Calculated properties

## clean TiN(100) surface, reaction [C2H5O]* + HfCl4 → Cl* + [C2H5O]HfCl3 at a full inhibitor layer of ethanol (bound by EtOH → C2H5O* + ½ H2; 6.7 per nm²), less one molecule per cell,, A = 1.78 nm², P = 10 Pa
transition-state theory on rev-vdW-DF2//r2SCAN+rVV10 results
remark: not checked against measurements; from a constrained structure, not a true saddle; in the adsorbed product the ligand only bridges to the surface; the constraint may raise the top; the products lie above the transition state; with estimated vibrations
base-10 logarithm of the reverse rate coefficient in s⁻¹ at 250 °C: 2.3

## amorphous HfO2 with 6.7 OH per nm², reaction [C5H9O2]* + Hf(NMe2)4 → NMe2* + [C5H9O2]Hf(NMe2)3* (Hf(NMe2)4 = tetrakis(dimethylamido)hafnium) at a full inhibitor layer of pivalic acid (bound by tBuCOOH + OH* → C5H9O2* + H2O; 3.3 per nm²), 1.19 nm² cell, gas at 10 Pa
transition-state theory on optB88-vdW//r2SCAN+rVV10 results
remark: not checked against measurements; a chelated product may be lower; a higher saddle may lie on the way; a product has no bond to the surface, and might desorb; an unconfirmed saddle; one patch of a glass that a learned potential made; with estimated vibrations
base-10 logarithm of the reverse rate coefficient in s⁻¹ at 250 °C: 2.8

## Cu(111) (clean surface), reaction C2H3O2* + H2O → AcOH + OH* at a full inhibitor layer of acetic acid (bound by AcOH → C2H3O2* + ½ H2; 6.7 per nm²), A = 1.48 nm², P = 10 Pa
transition-state theory on optB88-vdW//r2SCAN+rVV10 results
remark: r2SCAN+rVV10 missed its lab check on layers' densities and losses
base-10 logarithm of the reverse rate coefficient in s⁻¹ at 250 °C: 8.5
Arrhenius activation energy for product desorption into the gas phase at 250 °C: 0.96 eV
log10 of the desorption rate constant of the gaseous product in s⁻¹ at 250 °C: 9.7
lg of the reactive collision probability at the surface at 250 °C: -6.1

## Cu native-oxide surrogate, Cu2O(100) with 5.6 bridging OH per square nanometer, reaction C4H9S* + H2 → BuSH + H* at a full inhibitor layer of butanethiol (bound by BuSH + OH* → C4H9S* + H2O; 5.6 per nm²), A = 1.43 nm², P = 10 Pa
transition-state theory on rev-vdW-DF2//r2SCAN+rVV10 results
remark: r2SCAN+rVV10 missed its lab check on layers' densities and losses; a higher saddle may lie on the way
base-10 logarithm of the reverse rate coefficient in s⁻¹ at 250 °C: 7.8
lg of the reactive collision probability at the surface at 250 °C: -18.6

## bare W(110), reaction Hf(NMe2)4 → C8H23HfN4* + H* (by C-H scission; Hf(NMe2)4 = tetrakis(dimethylamido)hafnium) at a full inhibitor layer of CF3COOH (bound by CF3COOH → C2OF3* + O* + ½ H2; 3.4 per nm²), less one molecule per cell,, 1.48 nm² cell, gas at 10 Pa
transition-state theory on optB88-vdW//r2SCAN+rVV10 results
remark: not checked against measurements; a product has no bond to the surface, and might desorb; with estimated vibrations
base-10 logarithm of the reverse rate coefficient in s⁻¹ at 250 °C: 7.0

## Mo(110) (clean surface), reaction InCp → In* + C5H5* (InCp = (cyclopentadienyl)indium), A = 1.12 nm², P = 10 Pa
transition-state theory on optB88-vdW//r2SCAN+rVV10 results
remark: r2SCAN+rVV10 missed its lab check on sticking probabilities; a higher saddle may lie on the way
base-10 logarithm of the reverse rate coefficient in s⁻¹ at 250 °C: 2.0
lg of the reactive collision probability at the surface at 250 °C: 0.0

## amorphous Si3N4 with surface densities of 4.3 NH2 and 4.3 NH per nm², reaction [C5H7O2]* + Mo(C6H6)2 → [C5H7O2]Mo(C6H6)* + C6H6 at a full inhibitor layer of acetylacetone (enol) (bound by Hacac + NH2* → C5H7O2* + NH3; 3.4 per nm²), A = 1.16 nm², P = 10 Pa
transition-state theory on optB88-vdW//r2SCAN+rVV10 results
remark: not checked against measurements; from a constrained structure, not a true saddle; its edge-sharing tetrahedra may be unusually reactive; one patch of a glass that a learned potential made; the slab has a lower form; the top may be a constrained point on the way into the layer; with estimated vibrations
base-10 logarithm of the reverse rate coefficient in s⁻¹ at 250 °C: 8.1

## native oxide of molybdenum, modeled as amorphous MoO3 with 4.1 OH per nm², reaction O-H* + HfI4 → O-HfI3* + HI, A = 1.46 nm², P = 10 Pa
transition-state theory on rev-vdW-DF2//r2SCAN+rVV10 results
remark: this method missed its lab check on sticking probabilities; one patch of a glass that a learned potential made
base-10 logarithm of the reverse rate coefficient in s⁻¹ at 250 °C: 8.5
lg of the reactive collision probability at the surface at 250 °C: 0.0

## a-SiO2 (4.1 OH/nm²), reaction O-H* + GaCl3 → O-GaCl2* + HCl, A = 1.45 nm², P = 10 Pa
transition-state theory on optB88-vdW//r2SCAN+rVV10 results
remark: r2SCAN+rVV10 missed its lab check on sticking probabilities; one patch of a glass that a learned potential made; the reference surface relaxed to a lower form; the slab has a lower form
base-10 logarithm of the reverse rate coefficient in s⁻¹ at 250 °C: 12.2
lg of the reactive collision probability at the surface at 250 °C: -0.6

## bare Ru(0001), reaction HfCp(NMe2)3 → C11H22HfN3* + H* (by C-H scission; HfCp(NMe2)3 = (cyclopentadienyl)tris(dimethylamido)hafnium) at a full inhibitor layer of butanethiol (bound by BuSH → C4H9S* + ½ H2; 5.7 per nm²), less one molecule per cell,, 1.57 nm² cell, gas at 10 Pa
transition-state theory on optB88-vdW//r2SCAN+rVV10 results
remark: not checked against measurements; a higher saddle may lie on the way; a product has no bond to the surface, and might desorb; an unconfirmed saddle; with estimated vibrations
base-10 logarithm of the reverse rate coefficient in s⁻¹ at 250 °C: 0.7

## clean amorphous Al2O3, reaction MoOCl4 → MoOCl3* + Cl*, A = 1.11 nm², P = 10 Pa
transition-state theory on r2SCAN+rVV10 results
remark: this method missed its lab check on sticking probabilities; one patch of a glass that a learned potential made
base-10 logarithm of the reverse rate coefficient in s⁻¹ at 250 °C: -3.3
lg of the reactive collision probability at the surface at 250 °C: 0.0

## hydroxylated m-ZrO2(-111) slab carrying 4.5 bridging OH per nm², reaction O-H* + Ru(EtCp)2 → O-Ru(EtCp)* + EtCpH (Ru(EtCp)2 = bis(ethylcyclopentadienyl)ruthenium) at a full inhibitor layer of butanethiol (bound by BuSH + OH* → C4H9S* + H2O; 3.0 per nm²), less one molecule per cell,, A = 1.33 nm², P = 10 Pa
transition-state theory on optB88-vdW//r2SCAN+rVV10 results
remark: not checked against measurements; from a constrained structure, not a true saddle; other bonds change too; with estimated vibrations
base-10 logarithm of the reverse rate coefficient in s⁻¹ at 250 °C: 10.3

## amorphous WO3 with 4.1 OH per nm² (a model of tungsten's native oxide), reaction OH* + Hacac → acac* + H2O (Hacac = acetylacetone (enol)), 1.46 nm² cell, gas at 10 Pa
transition-state theory on r2SCAN+rVV10 results
remark: this method missed its lab check on sticking probabilities; one patch of a glass that a learned potential made; other bonds change too; with estimated vibrations
base-10 logarithm of the reverse rate coefficient in s⁻¹ at 250 °C: 10.4

## bare C54-TiSi2(001), reaction C4H10O3P* → C4H10O2P* + O* at a full inhibitor layer of butylphosphonic acid (bound by BuPO3H2 → PC4H10O3* + H*; 3.8 per nm²), 1.57 nm² cell
transition-state theory on optB88-vdW//r2SCAN+rVV10 results
remark: r2SCAN+rVV10 missed its lab check on layers' densities and losses; a higher saddle may lie on the way; the products may lie far above their lowest places; the slab has a lower form
base-10 logarithm of the reverse rate coefficient in s⁻¹ at 250 °C: 0.9

## bare cubic TaN(100), distorted, reaction HfI4 → HfI3* + I*, 1.54 nm² cell, gas at 10 Pa
transition-state theory on r2SCAN+rVV10 results
remark: this method missed its lab check on sticking probabilities; its electronic state is in doubt; the ideal slab's distortion is peculiar to this cell; the product is barely a minimum
base-10 logarithm of the reverse rate coefficient in s⁻¹ at 250 °C: 12.1